{"compound": "orthorhombic SnAg3", "space_group": "Pmmn", "system": "D0a, b < c < a, (001)[010] shear, other stress components relaxed", "method": "RPBE", "shear stress (true) at 1.4% applied shear strain [GPa]": 0.34, "shear stress (true) at 3.5% applied shear strain [GPa]": 0.81, "shear stress (true) at 7% applied shear strain [GPa]": 1.46, "shear stress (true) at 8.8% applied shear strain [GPa]": 1.70, "shear stress (true) at 10.5% applied shear strain [GPa]": 1.85, "shear stress (true) at 11.5% applied shear strain [GPa]": 1.86}
{"compound": "cubic GaP", "space_group": "F-43m", "system": "pure shear stress on the (111) plane in the [-1-12] direction", "method": "RPBE", "shear stress (true) at 21% applied shear strain [GPa]": 9.78, "shear stress (true) at 24.5% applied shear strain [GPa]": 10.8, "shear stress (true) at 28% applied shear strain [GPa]": 11.4, "shear stress (true) at 29.4% applied shear strain [GPa]": 11.5, "shear stress (true) at 31.5% applied shear strain [GPa]": 11.3, "shear stress (true) at 35% applied shear strain [GPa]": 10.5}
{"compound": "VAl3", "space_group": "I4/mmm", "system": "D022 structure, in shear on (001) along [110], other stresses relaxed", "method": "DFT (r2SCAN)", "remark": "run without spin, though a magnetic state lies lower at the highest stress", "shear stress (true) at 1.4% applied shear strain [GPa]": 1.62, "shear stress (true) at 3.5% applied shear strain [GPa]": 4.04, "shear stress (true) at 7% applied shear strain [GPa]": 7.90, "shear stress (true) at 10.5% applied shear strain [GPa]": 11.4, "shear stress (true) at 14% applied shear strain [GPa]": 14.6, "shear stress (true) at 17.5% applied shear strain [GPa]": 17.1}
{"compound": "cubic AlAs", "space_group": "F-43m", "system": "pure shear stress on the (111) plane in the [-1-12] direction", "method": "DFT (r2SCAN)", "shear stress (true) at 21% applied shear strain [GPa]": 9.37, "shear stress (true) at 24.5% applied shear strain [GPa]": 10.9, "shear stress (true) at 28% applied shear strain [GPa]": 12.0}
{"compound": "NiSi2", "space_group": "Fm-3m", "system": "fluorite-type structure, in shear on (001) along [100], other stresses relaxed", "method": "DFT (r2SCAN)", "shear stress (true) at 19.2% applied shear strain [GPa]": 11.0, "shear stress (true) at 20.1% applied shear strain [GPa]": 10.9, "shear stress (true) at 21% applied shear strain [GPa]": 10.8, "shear stress (true) at 24.5% applied shear strain [GPa]": 11.2, "shear stress (true) at 28% applied shear strain [GPa]": 11.0, "shear stress (true) at 31.5% applied shear strain [GPa]": 10.8}
{"compound": "cubic LiF", "space_group": "Fm-3m", "system": "pure shear stress on the (111) plane in the [11-2] direction", "method": "DFT (r2SCAN)", "remark": "past the first instability in r2SCAN", "shear stress (true) at 21% applied shear strain [GPa]": 9.97, "shear stress (true) at 24.5% applied shear strain [GPa]": 10.9, "shear stress (true) at 28% applied shear strain [GPa]": 11.5, "shear stress (true) at 31.5% applied shear strain [GPa]": 12.1, "shear stress (true) at 35% applied shear strain [GPa]": 12.3, "shear stress (true) at 38.5% applied shear strain [GPa]": 12.6}
{"compound": "hexagonal SnAu", "space_group": "P63/mmc", "system": "NiAs-type crystal, [2-1-10] shear loading on (0001), cell otherwise free to relax", "method": "RPBE", "shear stress (true) at 1.4% applied shear strain [GPa]": 0.32, "shear stress (true) at 3.5% applied shear strain [GPa]": 0.77, "shear stress (true) at 7% applied shear strain [GPa]": 1.44, "shear stress (true) at 10.5% applied shear strain [GPa]": 2.02, "shear stress (true) at 14% applied shear strain [GPa]": 2.47}
{"compound": "cubic BeSe", "space_group": "F-43m", "system": "pure shear stress on the (111) plane in the [11-2] direction", "method": "DFT (r2SCAN)", "shear stress (true) at 21% applied shear strain [GPa]": 6.80, "shear stress (true) at 24.5% applied shear strain [GPa]": 7.44, "shear stress (true) at 28% applied shear strain [GPa]": 7.98, "shear stress (true) at 31.5% applied shear strain [GPa]": 8.45, "shear stress (true) at 35% applied shear strain [GPa]": 8.87, "shear stress (true) at 38.5% applied shear strain [GPa]": 9.25}